DFT results

crystal	system	method	remark	log₁₀ of the reaction probability per gas-surface collision at 300 °C, without blocking by the layer
the reaction CH3CH(CH3)OH* → CH3CH(CH2)OH* + H* on Ir(111) precovered with 2.9 CH2CHCH2 per nm²	1.03 nm² cell	harmonic transition-state theory on r²SCAN+rVV10//rev-vdW-DF2	the same calculation in rev-vdW-DF2 missed its lab check on clean surfaces' barriers; the layer rearranges into a higher form than its reference, and a lower one may exist; any barrier to entering the layer is left out; may be too fast, as any rise to the separated fragments isn't counted	-4.8
CH3CH2I* → CH2CH2I* + H* on ethylbenzene-precovered Mo(110) (1.7 molecules/nm²)	1.75 nm² cell, PhEt: ethylbenzene	harmonic transition-state theory on RPBE//rev-vdW-DF2	the layer rearranges into a higher form than its reference, and a lower one may exist; the search may have missed a lower arrangement of the layer; any barrier to entering the layer is left out; the saddle is mainly another motion than the bond's breaking; may be too fast, as any rise to the separated fragments isn't counted; a reactant or product has no intact minimum; further bonds break past the saddle	-6.9
surface reaction Ru(dmpd)2* -> Ru(CH3C(CH)CHC(CH2)CH3)(dmpd)* + H* over the (0001) facet of Ru precovered with 7.5 CO per nm²	1.59 nm² cell, dmpd: 2,4-dimethylpentadienyl	harmonic transition-state theory on rev-vdW-DF2	this method missed its lab check on clean surfaces' barriers; any barrier to entering the layer is left out; may be too fast, as any rise to the separated fragments isn't counted	0.0